DFT results

Compound & Space group & Functional & Remark & Alloy formation enthalpy from the Ibam parent compounds SiO$_{2}$ and GeO$_{2}$ [meV atom⁻¹] \\
\hline
SiGe$_{5}$O$_{12}$ & Cm, No. 8 & HSE06 & doubtful: it includes the strain energy of another functional's geometry & 3.498 \\